DFT results

HSE06 with spin–orbit coupling run on WCoB (Pnma) finished: σ/τ at zero doping and T = 300 K = 94 ×10¹⁸ per Ω m s, σ/τ at zero doping and T = 600 K = 96 ×10¹⁸ per Ω m s, σ/τ at zero doping and T = 900 K = 100 ×10¹⁸ per Ω m s